Computed values

At the r2SCAN level, the (100) surface of Nb3Al2 (P4/mbm) (7.0 Å film) shows a surface energy per unit area of 2.62 J/m^2.